DFT results

Formula, Symmetry, Case, lab value, Method, Remark, Result
Sc2Ni5Cu5, No. 47, "point defect Ti(Sc) (next to 10 Cu and 8 Ni), substituted fraction x = 1/4", -, HSE06, doubtful: it includes the strain energy of another functional's geometry, ΔE_sub 1.8 eV
ZrTi2MoZn2, Cmmm, -, -, PBEsol, -, volume per atom 16 A^3/atom
Ti3Nb3Al10, No. 65, "neutral point defect V(Ti) (next to 8 Al and 4 Ti), 32-site supercell", -, rMS-RPBEl, -, DOS within ~0.4 eV of E_F 0.558 states/eV per atom
Pt4Ni3Sn, No. 139, -, -, r2SCAN, -, net spin moment 0.4 Bohr magnetons per atom
Fe4Co3Pd, No. 139, "(100) surface, 3.8-Å-thick slab", -, HSE06, -, calculated energy band gap 0.0 eV
MgCd4HgS6, No. 8, "neutral point defect Hg(Cd) (site 1 of 4), 36-atom host supercell, chemical potentials taken from the elemental phases", -, HSE06, -, E_f 1.1 eV
B5As3Sb2, No. 5, -, -, r2SCAN, -, hole eff. mass (directional harmonic avg.) 0.216 m0
MnAlGe, No. 62, -, -, PBEsol+DMFT, -, maximum long-time d-shell magnetic moment in the paramagnetic phase 0.117 Bohr magnetons; largest instantaneous d-shell magnetic moment 1.814 Bohr magnetons
Cs2MgCrH6, No. 164, -, -, PBEsol+DMFT, -, maximum long-time d-shell magnetic moment in the paramagnetic phase 2.234 Bohr magnetons; largest instantaneous d-shell magnetic moment 2.516 Bohr magnetons
Na3VO3S, No. 161, "point defect Cl(S), substituted fraction x = 1/4", -, PBEsol, -, cell spin magnetic moment 1 Bohr magnetons; maximum local spin moment 0.601 Bohr magnetons
MgLa2Ni3Sb4, P-4m2, "neutral Ni vacancy (5-fold site), 30-atom cell", -, PBEsol, -, DOS within ~0.4 eV of E_F 0.395 states/eV per atom
Pd2Cu7Sn3, No. 44, -, -, BEEF-vdW, -, calculated energy band gap 0.0 eV
ScZr3Ru4, No. 166, "point defect Mg(Sc), substituted fraction x = 1/4", -, r2SCAN, -, a 4.580 Å; c lattice constant 22.41 Å; mean distance between the dopant and its 8 nearest neighbours 2.833 Å; lattice volume change on a per-atom basis -0.605 %
Al8C2S5O3, P1, -, -, r2SCAN, -, CBM effective mass 0.34 m0
BiSeI, No. 11, -, "BiSeI (SbSI type, Pnma): band gap 1.32 eV", LDA, -, calculated maximum gap around the Fermi energy 1.157 eV; calculated HOMO-LUMO gap 1.157 eV
L12 TiAl3, Pm-3m, "Ga substituting for Al, 1 in 48", -, TM, -, DOS within ~0.4 eV of E_F 0.531 states/eV per atom
orthorhombic RuB2, -, "point defect Cu(Ru), substituted fraction x = 1/8", -, PBEsol, -, DOS within ~0.4 eV of E_F 0.291 states/eV per atom
GaAl2N2P, P3m1, "(11-20) surface, 10.0 Å film", -, HSE06, -, calculated minimum direct band gap 1.099 eV
La3CoAl3Sn2, No. 189, -, -, PBEsol, -, DOS within ~0.2 eV of E_F 0.514 states/eV per atom; isotropic shear modulus μ (Hill approximation) 44.20 GPa; Hill-averaged Young's modulus 110.1 GPa; elastic modulus C11 108.3 GPa; elastic modulus C12 43.07 GPa; elastic modulus C13 55.10 GPa
CoPt3, No. 166, "(11-20) surface, 5.4-Å-thick slab", -, PBEsol, -, surface energy γ 2.4 J/m2
Hf3ZrRh2, P4/mmm, "(110) surface, 4.6 Å film", -, r2SCAN, -, E_vac − E_F 3.9 eV
KNaLaNbO5, No. 129, -, -, HSE12s, -, calculated minimum direct band gap 5.329 eV
NaCNS, Pnma, "(010) surface, 10.0 Å film", -, HSE12s, doubtful: it includes the strain energy of another functional's geometry, surface energy γ 0.1 J/m2
Co3Ag, No. 187, -, -, MACE-MPA-0 (machine-learned potential), -, formation energy 0.2 eV atom⁻¹